Simulation summary

## HfO₂ in the polar orthorhombic Pca2₁ phase with La on 12.5% of the cation sublattice, layered by filling adjacent cation planes ⊥ b in turn, and charge-compensating vacancies on 3.12% of O sites, Hf₂₈La₄O₆₂ supercell, zero stress
r2SCAN+rVV10 results
remark: not checked against measurements
B_H: 199 GPa
shear modulus (Voigt–Reuss–Hill average): 96 GPa

## borophosphosilicate glass (BPSG) with 3 B and 2 P atoms per 14 Si atoms (Si₂₈B₆P₄O₇₅ cell), reaction P-O + HCl → P-Cl + H-O of one molecule with one P-O bond, single site chosen for a low-energy product: bond length 1.58 Å, P under attack bound to 4 O, departing O bound to 1 P and 1 Si with a bond angle of 122°
PBE0-D3(BJ) on r2SCAN+rVV10 geometries results
remark: the same calculation in r2SCAN+rVV10 missed its lab check on reaction energies; the glass is a bond-switching model; other bonds change too; the molecule splits at another bond first
reaction energy ΔE referenced to the isolated molecule and the bare glass, negative if favorable: -0.15 eV

## Cl on the Ni site at the CSL interface between Si-terminated NiSi₂(111) and Ta-terminated TaN(0001) in the WC structure, Γ = 1/0.88 atoms/nm², 7:12 interface supercell, twisted by 10.9°, TaN lattice strained -1% and -1%
RPBE results
remark: not checked against measurements; an idealized interface, with no sites tried inside the TaN; the solute relaxes over 1 Å off that site
E_seg at the most stable segregation site, relative to a substitutional site in bulk NiSi₂ (negative if bound): -2.42 eV

## reaction (MeCp)* → cyclo[C(CH2)CHCHCHCH]* + H* on Si-terminated HfSi(210) (axes b < c < a)
RPBE//rev-vdW-DF2 results
remark: not checked against measurements
reaction energy with each species adsorbed separately: 0.50 eV